Simulation summary

With MACE-MPA-0 (machine-learned potential), we obtain for WCo5 (P-62m, #189) a volume of 11 Å³ per atom.
Calculations on RbLiZnS2 (I-4m2, #119) with HSE06 hybrid DFT yield a volume of 22 Å³ per atom.
With PET-OMat-S (machine-learned potential), we obtain for Zr4TiPt (Amm2, #38) a volume of 20 Å³ per atom.
Calculations on TaTe4I (P-1, #2) with PET-OMat-S+D3(BJ) (machine-learned potential) yield a volume of 31 Å³ per atom.
Calculations on MoPd2Ge3 (Pmc2_1, #26) with PET-OMat-S (machine-learned potential) yield a volume of 16 Å³ per atom.
With N12, we obtain for BaCu2InSe4 (I-42m) a volume of 25 Å³ per atom.
Calculations on LaLu2NiAl3Ge2 (Amm2) with r2SCAN meta-GGA yield a volume of 20 Å³ per atom.
With PET-OMat-S (machine-learned potential), we obtain for Heusler HfPd2Sn (Fm-3m, #225) a volume of 18 Å³ per atom.
With r2SCAN meta-GGA, we obtain for MoSi2O6 (C2/c, #15) a volume of 11 Å³ per atom.
With r2SCAN meta-GGA, we obtain for FrRbCu2Te2 (Cm) a volume of 35 Å³ per atom.
With PET-OMat-S (machine-learned potential), we obtain for Cr4Fe (I4/m, #87) a volume of 11 Å³ per atom.
Calculations on Hf4Ni4Si5Ge3 (Cm, #8) with r2SCAN meta-GGA yield a volume of 15 Å³ per atom.